Formula, Space group, Case, Method, Result
Ru3IrO8, C2/m, "(001) biaxial strain, ε = +0.75%", MACE-MPA-0 (machine-learned potential), "energy relative to the unstrained cell 0.957 meV/atom; mean in-plane stress, positive in tension 1.871 GPa"
Ga3As2Sb, P3m1, "(0001) biaxial strain, ε = +2%", PET-MAD-S 1.6 (machine-learned potential), "energy relative to the unstrained cell 7.939 meV/atom; mean in-plane stress, positive in tension 2.476 GPa"
Pb4SnSe5, I4/mmm, -1.2% biaxial strain in the (001) plane, GFN1-xTB (tight binding), "energy relative to the unstrained cell 6.847 meV/atom; mean in-plane stress, positive in tension -3.762 GPa"
MgZnO2, P3m1, uniaxial strain ε = -0.75% along [11-20], rigid-ion Morse (force field), "energy relative to the unstrained cell 0.196 meV/atom; uniaxial stress, positive in tension -0.707 GPa"
MnCo, P-6m2, "+3% [0001] uniaxial strain, lateral dimensions fixed", MEAM (force field), "energy relative to the unstrained cell 8.075 meV/atom; uniaxial stress, positive in tension 7.255 GPa"
hcp Ru, P63/mmc, +2% biaxial strain in the (0001) plane, CHGNet 0.3.0 (machine-learned potential), "energy relative to the unstrained cell 11.88 meV/atom; mean in-plane stress, positive in tension 7.140 GPa"
O3-NaRhO2, R-3m, -1.5% biaxial strain in the (0001) plane, MACE-MPA-0+D3(BJ) (machine-learned potential), "energy relative to the unstrained cell 4.287 meV/atom; mean in-plane stress, positive in tension -4.202 GPa"
InGaS3, R3c, "(0001) biaxial strain, ε = -3%", SevenNet-l3i5+D3(BJ) (machine-learned potential), "energy relative to the unstrained cell 21.17 meV/atom; mean in-plane stress, positive in tension -5.745 GPa"
zinc-blende AlP, F-43m, -1.5% uniaxial strain along [001], GFN1-xTB (tight binding), "energy relative to the unstrained cell 0.998 meV/atom; uniaxial stress, positive in tension -0.975 GPa"
In6P5As, C222, "(001) biaxial strain, ε = -1.2%", SevenNet-0 (machine-learned potential), "energy relative to the unstrained cell 2.247 meV/atom; mean in-plane stress, positive in tension -1.121 GPa"
Sr2PtPd3As4, Cm, "(001) biaxial strain, ε = +1.2%", PET-MAD-S 1.6 (machine-learned potential), "energy relative to the unstrained cell 2.208 meV/atom; mean in-plane stress, positive in tension 1.495 GPa"
Ca2Ni6P5, I4/mmm, uniaxial strain ε = -3% along [001], MACE-MPA-0 (machine-learned potential), "energy relative to the unstrained cell 6.006 meV/atom; uniaxial stress, positive in tension -4.686 GPa"
Mg10ZnPb, P-62m, "(0001) biaxial strain, ε = -0.75%", SevenNet-0 (machine-learned potential), "energy relative to the unstrained cell 0.314 meV/atom; mean in-plane stress, positive in tension -0.299 GPa"
Sr3ZrTi2O9, P-3m1, uniaxial strain ε = -3% along [0001], SevenNet-0 (machine-learned potential), "energy relative to the unstrained cell 8.128 meV/atom; uniaxial stress, positive in tension -6.608 GPa"
Fe9CoPtPd, Pm, "+1.6% [001] uniaxial strain, lateral dimensions fixed", EAM (force field), "energy relative to the unstrained cell 2.856 meV/atom; uniaxial stress, positive in tension 4.727 GPa"
ZrTiN2, R-3m, -1% biaxial strain in the (0001) plane, PET-OMat-S (machine-learned potential), "energy relative to the unstrained cell 2.749 meV/atom; mean in-plane stress, positive in tension -4.064 GPa"
Pb4SeTe3, R-3m, uniaxial strain ε = -3% along [11-20], GFN1-xTB (tight binding), "energy relative to the unstrained cell 4.591 meV/atom; uniaxial stress, positive in tension -1.625 GPa"
Ta3NbWMo3, Cmm2, "(001) biaxial strain, ε = +1%", PET-OMAD-S (machine-learned potential), "energy relative to the unstrained cell 2.400 meV/atom; mean in-plane stress, positive in tension 2.376 GPa"
Pd4Au3Ag, C2/m, "(100)-plane biaxial strain: +3%, cell clamped out of plane", MACE-MPA-0 (machine-learned potential), "energy relative to the unstrained cell 24.93 meV/atom; mean in-plane stress, positive in tension 7.332 GPa"
MgO, Pm-3n, -2% biaxial strain in the (001) plane, rigid-ion Morse (force field), "energy relative to the unstrained cell 6.881 meV/atom; mean in-plane stress, positive in tension -3.740 GPa"
antimony sulfide, C2/m, "(001) biaxial strain, ε = +1.5%", PBE+D3(BJ), "energy relative to the unstrained cell 2.280 meV/atom; mean in-plane stress, positive in tension 1.004 GPa"
CdHgTe2, P-4m2, "(100) biaxial strain, ε = +2%", SevenNet-0+D3(BJ) (machine-learned potential), "energy relative to the unstrained cell 4.024 meV/atom; mean in-plane stress, positive in tension 0.883 GPa"
MgCdZn2S4, P3m1, "(0001) biaxial strain, ε = +0.5%", PBEsol, "energy relative to the unstrained cell 0.276 meV/atom; mean in-plane stress, positive in tension 0.562 GPa"
Hg2STe, P3m1, uniaxial strain ε = +1% along [0001], PBE, "energy relative to the unstrained cell 0.530 meV/atom; uniaxial stress, positive in tension 0.538 GPa"
CaPb2Zr3O9, Amm2, uniaxial strain ε = -2% along [010], PBEsol, "energy relative to the unstrained cell 3.281 meV/atom; uniaxial stress, positive in tension -3.596 GPa"
WSeTe, -, "two-dimensional structure, under an in-plane biaxial strain of +1.2%", Stillinger-Weber (force field), "energy relative to the unstrained cell 3.859 meV/atom; mean in-plane stress, positive in tension 1.473 N/m"
Co2NiSi6, P-3m1, -0.5% biaxial strain in the (0001) plane, PET-OMAD-S (machine-learned potential), "energy relative to the unstrained cell 0.654 meV/atom; mean in-plane stress, positive in tension -1.677 GPa"
InAl3O6, R3, "(10-10) biaxial strain, ε = -0.75%", MACE-MPA-0 (machine-learned potential), "energy relative to the unstrained cell 1.253 meV/atom; mean in-plane stress, positive in tension -2.825 GPa"
TiNbSi4, Amm2, "+3% uniaxial strain along [001], other dimensions held", PET-OMat-S (machine-learned potential), "energy relative to the unstrained cell 7.849 meV/atom; uniaxial stress, positive in tension 5.485 GPa"
Ge2TeSe, R3m, -2% biaxial strain in the (0001) plane, PBEsol, "energy relative to the unstrained cell 6.893 meV/atom; mean in-plane stress, positive in tension -2.268 GPa"
WMo2ReS8, Pmm2, -0.75% uniaxial strain along [001], PBE+D3(BJ), "energy relative to the unstrained cell 0.604 meV/atom; uniaxial stress, positive in tension -1.442 GPa"
sodium niobate, R3m, uniaxial strain ε = +0.8% along [0001], PBEsol, "energy relative to the unstrained cell 0.367 meV/atom; uniaxial stress, positive in tension 1.322 GPa"